Simulation summary

1. m-zirconium oxide, La$_{Zr}$–Si$_{Zr}$, charge 0, spin 1/2, about C1 symmetry, nucleus: Zr with 7 O at 2.08 to 2.27 Å, 2.27 Å from the atom with the most spin: HSE06 hybrid DFT (remark: a lower, rearranged state exists; the isotropic part lacks core polarization) ⁹¹Zr dipolar hyperfine term T (A∥ = a$_{iso}$ + 2T) -0.39 MHz